H at the Σ3 (112)[1-10] symmetric tilt grain boundary in bcc Mo, most stable site, one solute atom per 0.73 nm² / r2SCAN / shortest H-Mo distance from the solute 1.96 Å / Bader charge of the H solute -0.49 e / Voronoi volume of the H solute 8.9 Å³
H at the Mo(110)/α-Al2O3(0001) coincidence interface with Al-terminated α-Al2O3, energetically preferred site, 0.77 nm² of interface per solute atom, 11:4 surface cells matched at 7.1°, mismatch strain of 2.4% and -3.9% taken up by Al2O3 / r2SCAN (remark: an idealized interface, with no sites tried inside the Al2O3) / shortest H-Mo distance from the solute 1.90 Å / shortest H-Al distance from the solute 2.44 Å / shortest H-O distance from the solute 2.61 Å / Bader charge of the H solute -0.48 e / Voronoi volume of the H solute 12.0 Å³